DFT results

Task: estimate the mTASK result for ZrTiSnS6 [P3m1] (remark: doubtful).
Answer: electron effective mass 0.59 m_e

Q: What does TM give for ScGa5N6 [Cm] (remark: doubtful: the cell isn't fully relaxed)?
A: The electron effective mass is 0.20 m_e.

Q: What does HSE06+D3(BJ) give for In4SeS3 [Pm]?
A: The electron effective mass is 0.16 m_e.

Task: estimate the DFT (r2SCAN) result for CsKLi4AsP [Pmm2].
Answer: electron effective mass 0.30 m_e

Task: estimate the LDA+U result for AlVO4 [F-43m].
Answer: electron effective mass 3.67 m_e

Task: estimate the HISS result for Cd3Hg3Se5Te [P3m1].
Answer: electron effective mass 0.06 m_e

Task: estimate the mTASK result for HgAlTeBr [P3m1].
Answer: electron effective mass 0.32 m_e

Task: estimate the DFT (PBEsol) result for SrPb2S3 [P-3m1].
Answer: electron effective mass 0.22 m_e

Task: estimate the DFT-LDA result for Zn4SSeTe2 [R3m].
Answer: electron effective mass 0.10 m_e

Task: estimate the DFT (r2SCAN) result for Ga3AlB3N7 [R3m].
Answer: electron effective mass 0.43 m_e

Q: What does optB86b-vdW+U give for Pb6SiO8 [F-43m]?
A: The electron effective mass is 0.43 m_e.

Q: What does GAM give for RbSnInF6 [P1]?
A: The electron effective mass is 1.02 m_e.

Task: estimate the DFT-LDA result for LiYOSe [R3m].
Answer: electron effective mass 0.49 m_e

Task: estimate the DFT-LDA result for In2PAs [P21/m] (remark: doubtful: the gap is so narrow that the bands may be inverted).
Answer: electron effective mass 0.13 m_e

Task: estimate the hybrid DFT (HSE06) result for Ge2AlTaO6 [R-3m].
Answer: electron effective mass 0.55 m_e

Q: What does MN12-L give for KTaN2 [I-42d]?
A: The electron effective mass is 0.55 m_e.